Calculated properties

At the RPBE//rev-vdW-DF2 level, the reaction Ir(EtCp)(cod)* + O* → Ir(cod)* + cyclo[C(CH2CH3)(O)CHCHCHCH]* on Ir(211) (cod: 1,5-cyclooctadiene) (remark: an adsorbate's ring lies on the surface, and has nearly left its metal; the saddle is only one stage's, and another may be higher; the barrier may be far too high, as the path may not begin at the reactant's lowest pose; DFT didn't follow the whole path) shows a ΔE‡ from the separately adsorbed reactants of 1.93 eV.
According to r²SCAN+rVV10//rev-vdW-DF2, Al(N(CH3)2)2* + ZrF4* → Al(N(CH3)2)2F* + ZrF3* at the Al-terminated D0_23-type ZrAl3(110) surface (remark: the same calculation in rev-vdW-DF2 missed its lab check) has a ΔE‡ from the separately adsorbed reactants of 0.84 eV.
According to rev-vdW-DF2, the Rh(100) surface reaction between an adsorbed hfac ligand and NH3* that produces H(hfac)* and NH2* (Hhfac: hexafluoroacetylacetone (enol), hfac: hexafluoroacetylacetonate) (remark: this method missed its lab check; a lower minimum lies just before the saddle) has a ΔE‡ from the separately adsorbed reactants of 0.71 eV.